* splitting of CCHCO* into co-products CHC* and CO* on the (111) face of rhodium: harmonic transition-state theory on optB88-vdW//rev-vdW-DF2 (remark: the same calculation in rev-vdW-DF2 missed its lab check on barriers) log10 of the forward rate constant in s⁻¹ at 200 °C 8.8, log10 of the forward rate constant in s⁻¹ at 300 °C 9.8, log10 of the forward rate constant in s⁻¹ at 400 °C 10.5, log₁₀(k_−1/s⁻¹), reverse step, per site with θ = 1 for each reacting adsorbate, T = 300 °C 3.1
* cyclo[C(CHCH)CHCHCHCHCH]* → cyclo[C(CHC)CHCHCHCHCH]* + H* on Mo(111): harmonic transition-state theory on RPBE//rev-vdW-DF2 log10 of the forward rate constant in s⁻¹ at 200 °C 9.4, log10 of the forward rate constant in s⁻¹ at 300 °C 10.1, log10 of the forward rate constant in s⁻¹ at 400 °C 10.5, log₁₀(k_−1/s⁻¹), reverse step, per site with θ = 1 for each reacting adsorbate, T = 300 °C 3.9